Simulation summary

oxygen-deficient Al-doped rutile TiO₂ (2 Ti-site Al and 1 O vacancy in 16 f.u.), single quasirandom configuration, fully relaxed at zero pressure / HSE06 on r2SCAN+rVV10 geometries (remark: not checked against measurements) / energy relative to 0.875 rutile TiO2 + 0.063 corundum Al2O3: 95.1 meV per formula unit